First-principles data

crystal & space group & method & magnetic moment [Bohr magnetons per atom] \\
\hline
WMo2N3 & P4/mmm & r2SCAN meta-GGA & 0.0 \\
Eu-Tl compound EuTl₃ & P6₃/mmc, No. 194 & r2SCAN meta-GGA & 0.0 \\